Calculated properties

formula  space group  case  theory  remark  result
(1 0 0) NiCoRu surface  I4mm, no. 107  10.2 Å film  HSE06 hybrid DFT  doubtful  net magnetization 1.53 μ_B/atom
YbSi3  I4/mmm, no. 139  neutral ytterbium vacancy defect (VYb) (12-fold site), 64-atom cell, Yb-rich  SG4  doubtful: it includes the strain energy of another functional's geometry  energy of formation 3.24 eV
(1 1 0) BiMnO4 surface  I4_1/amd, no. 141  7.7 Å film  SevenNet-0 (machine-learned potential)  -  E_surf 0.35 J m⁻²
Rb2PdSSe  Cmc21  (100) surface, 3.7 Å film  r2SCAN meta-GGA  -  electron affinity 2.25 eV